Simulation summary

Within r2SCAN meta-GGA, the (10-11) surface of Al3 Ca2 Ni1 (P63/mmc) (Al termination above Ni and, on the other side, Ca termination above Ca and 2 Al) is found to have a γ_avg of 1.11 J/m² and a mean surface stress (fxx + fyy)/2 (tension positive) of 1.3 N/m.